Calculations on a (100) slab of Te₅Se [No. 3] (11.6 Å slab) with PBEsol+D3(BJ) yield an electron affinity of 4.61 eV. Calculations on the (010) surface of SnSi3 [Fmm2] (9.6 Å film, hydrogen-capped) with HSE06@PBE yield a calculated smallest direct gap of 1.514 eV.